| Compound | Case | Method | Remark | Result |
|---|---|---|---|---|
| aqueous cleavage of the Ga-O bond of Ga(OH)2(H2O)-OIn(OH)2(H2O) (a cluster model of an oxide of In, Ga, Zn or Sn, such as IGZO or ITO) by H2O2 (keeping its O-O bond) | 3 added explicit waters, c(etchant) = 1 mol/L, via initial addition of the new group to the metal | ωB97M-V/SMD//B3LYP-D4 | this method missed its lab check; the metal has fewer neighbors than in many solids, so may react far more easily than its film; the metal may hold too few waters; ωB97M-V's barriers on metals are below measured ones; forms with a further bridge, which can be much lower, were left out | Gibbs free energy barrier at 25 °C (largest rise from the reactants or any preceding minimum) 39.1 kJ mol⁻¹; log10(k_Eyring/s⁻¹) per bond at 25 °C with 1 mol/L etchant 5.9 |
| wet-etch step in which H3PO4 in water breaks the Si-O bond of SiF3-OGe(OH)3 (cluster model of the oxide formed on SiGe) | microsolvated by 3 extra waters, 1 mol/L etchant, associative route, not the most favorable path found | LC-ωPBE-D3(BJ)/SMD//B3LYP-D4 | this method missed its lab check | Gibbs free energy barrier at 25 °C (largest rise from the reactants or any preceding minimum) 61.2 kJ mol⁻¹ |
| wet-etch step in which aqueous OH⁻ breaks the Ta-O bond of the Ta2O5 cluster model TaO(OH)2-OTaO(OH)2 | 2 additional explicit water molecules, 1 M etchant, hydrolysis | PBE0-D3(BJ)/SMD//B3LYP-D4 | this method missed its lab check; rough, as its top isn't a saddle; the metal has fewer neighbors than in many solids, so may react far more easily than its film; the metal may hold too few waters; ωB97M-V's barriers on metals are below measured ones; forms with a further bridge, which can be much lower, were left out | Gibbs free energy barrier at 25 °C (largest rise from the reactants or any preceding minimum) 42.8 kJ mol⁻¹; log10(k_Eyring/s⁻¹) per bond at 25 °C with 1 mol/L etchant 5.3 |
| Si-O bond breaking by H2O in the water-solvated Si(OH)2F-OSi(OH)3 cluster model of SiO2 | in pure water, 2 extra waters treated explicitly, associative pathway other than the most favorable one found | LC-ωPBE-D3(BJ)/SMD//B3LYP-D4 | this method missed its lab check | Gibbs free energy barrier at 25 °C (largest rise from the reactants or any preceding minimum) 58.7 kJ mol⁻¹ |
| wet-etch step in which aqueous F⁻ with NH4⁺ cleaves the Si-Si bond of SiH(OH)2-SiH3 (cluster model of Si) | explicit solvation by 3 extra waters, 1 molar etchant in preassociated form, associative channel, distinct from the lowest channel identified | LC-ωPBE-D3(BJ)/SMD//B3LYP-D4 | this method missed its lab check | Gibbs free energy barrier at 25 °C (largest rise from the reactants or any preceding minimum) 75.0 kJ mol⁻¹ |
| aqueous cleavage of the Si-N bond of Si(SiH3)2(NH2)-NHSiH3 (a cluster model of silicon-rich nitride) by water (helped by H3PO4) | explicit solvation by 3 further H2O, 1 mol dm⁻³ etchant, by an associative mechanism | ωB97M-V/SMD//B3LYP-D4 | this method missed its lab check; probably overstates the barrier, as another protonated group would leave first; ωB97M-V's Si-N barriers are far below those from measured etch rates | Gibbs free energy barrier at 25 °C (largest rise from the reactants or any preceding minimum) 37.0 kJ mol⁻¹; log10(k_Eyring/s⁻¹) per bond at 25 °C with 1 mol/L etchant 6.3 |
| aqueous Si-Si cleavage reaction between HF and the Si(SiH3)(OH)2-SiH3 cluster model of silicon | explicit solvation by 4 further H2O, 1 mol dm⁻³ etchant, by an associative mechanism | ωB97M-V/C-PCM//B3LYP-D4 | this method missed its lab check | Gibbs free energy barrier at 25 °C (largest rise from the reactants or any preceding minimum) 78.9 kJ mol⁻¹; log10(k_Eyring/s⁻¹) per bond at 25 °C with 1 mol/L etchant -1.0 |
| hydrolysis of the Si–N bond in the silicon nitride cluster model SiF3-NHSiH3 by water in aqueous solution | in pure water, 6 extra waters treated explicitly, associative pathway other than the most favorable one found | r2SCAN-D4/SMD//B3LYP-D4 | this method missed its lab check; rough, as a constrained structure stands in for a saddle; ωB97M-V's Si-N barriers are far below those from measured etch rates | Gibbs free energy barrier at 25 °C (largest rise from the reactants or any preceding minimum) 24.4 kJ mol⁻¹ |